Calculated properties

Task: estimate the HSE result for the point defect Mo(Ge) in Cu₂GeO₄ (Fddd) (sublattice concentration 1/4) (remark: doubtful: it includes the strain energy of another functional's geometry).
Answer: energy of substitution 0.89 eV

Q: What does PET-MAD-S 1.6 (machine-learned potential) give for V substituting for Ti in Ti3N (R-3c) (1 in 24)?
A: The energy of substitution is 0.49 eV.

Task: estimate the GGA-PBEsol result for the point defect Nb(V) in vanadium tungsten silicide (VW₂Si₆) (I4/mmm) (sublattice concentration 1/4).
Answer: energy of substitution 0.04 eV

Q: What does PET-OMat-S (machine-learned potential) give for the point defect Sn(In) in intermetallic La₂Fe₂In (P4/mbm) (sublattice concentration 1/6)?
A: The energy of substitution is -0.54 eV.

Task: estimate the PET-OMat-S (machine-learned potential) result for the point defect Sn(Bi) (6-fold site) in pilsenite (Bi₄Te₃) (sublattice concentration 1/16).
Answer: energy of substitution -0.30 eV

Q: What does vdW-DF2 give for the point defect S(As) (next to 2 B) in As₄BGaIn₂ (Pmm2) (sublattice concentration 1/16) (remark: doubtful: it includes the strain energy of another functional's geometry)?
A: The energy of substitution is -1.18 eV.

Q: What does OFR2 give for the point defect Pb(Mn) in G-phase Al₁₂Mn (sublattice concentration 1/4) (remark: doubtful: it includes the strain energy of another functional's geometry)?
A: The energy of substitution is 4.89 eV.

Task: estimate the r²SCAN result for the point defect Pb(Si) (site 3 of 4) in ordered Sn₀.₀₆₂₅Si₀.₄₃₇₅Ge₀.₅ (P4̄m2) (sublattice concentration 1/14).
Answer: energy of substitution 0.85 eV

Task: estimate the r2SCAN+D3(BJ)-ATM result for the point defect Cu(Zn) in ordered Cd₀.₅Hg₀.₂₅Zn₀.₂₅Te (Amm2) (sublattice concentration 1/4) (remark: doubtful).
Answer: energy of substitution 1.27 eV

Q: What does r²SCAN give for the point defect Pd(In) in CuAu-ordered CuInS₂ (sublattice concentration 1/8)?
A: The energy of substitution is 1.99 eV.

Task: estimate the N12 result for Pt substituting for Ag in Ag2ZnSnS4 (I-42m) (1 in 8) (remark: doubtful: it includes the strain energy of another functional's geometry).
Answer: energy of substitution 1.36 eV

Task: estimate the MACE-MPA-0 (machine-learned potential) result for Ni substituting for Fe (14-fold site) in ZrFe3Ge2 (P63/mmc) (1 in 18).
Answer: energy of substitution 0.00 eV

Q: What does HSE give for the point defect Ge(Mn) in full-Heusler Co₂MnSi (sublattice concentration 1/8) (remark: doubtful: it includes the strain energy of another functional's geometry)?
A: The energy of substitution is 0.56 eV.

Task: estimate the MS-B86bl result for the point defect Ga(Si) in platinum palladium silicide (PtPdSi) (P4/nmm) (sublattice concentration 1/8).
Answer: energy of substitution -0.13 eV

Task: estimate the r2SCAN+SOC result for Ag substituting for Au in BaAuCu (P-6m2) (1 in 8) (remark: doubtful: it includes the strain energy of another functional's geometry).
Answer: energy of substitution 1.02 eV

Q: What does GGA-PBEsol give for the point defect Li(Ga) in zirconium gallium silicide (Zr₄GaSi) (I422) (sublattice concentration 1/4)?
A: The energy of substitution is 2.53 eV.

Task: estimate the GGA-PBEsol result for the point defect In(Sc) in scandium zirconium nitride (ScZr₄N₄) (I4/m) (sublattice concentration 1/4).
Answer: energy of substitution 4.05 eV

Q: What does PET-OMat-S (machine-learned potential) give for Sn substituting for Al in YScPt4Al2 (P-6m2) (1 in 8)?
A: The energy of substitution is 0.90 eV.

Q: What does PET-OMat-S (machine-learned potential) give for the point defect Pt(Fe) (site 1 of 4) in iron germanide (Fe₁₃Ge₃) (Pm3̄m) (sublattice concentration 1/26)?
A: The energy of substitution is 0.41 eV.

Task: estimate the r2SCAN+rVV10 result for the point defect Pd(Ag) in intermetallic CoNiAgCu (Pmm2) (sublattice concentration 1/8) (remark: doubtful: it includes the strain energy of another functional's geometry).
Answer: energy of substitution -0.83 eV

Q: What does HSE give for the point defect Ba(K) in ordered Cs₂.₅K₀.₅Bi (P6̄m2) (sublattice concentration 1/4)?
A: The energy of substitution is -0.23 eV.

Task: estimate the GGA-PBEsol result for the point defect As(Sb) in CdInSbTe (R3m) (sublattice concentration 1/7).
Answer: energy of substitution -0.16 eV

Q: What does HSE give for Ge substituting for Ga in MgIr4Zn2Ga (P4/mmm) (1 in 4) (remark: doubtful: it includes the strain energy of another functional's geometry)?
A: The energy of substitution is -0.20 eV.

Q: What does rMS-RPBEl give for Pd substituting for Au in Ca2AuAg (Fm-3m) (1 in 8) (remark: doubtful: it includes the strain energy of another functional's geometry)?
A: The energy of substitution is 0.37 eV.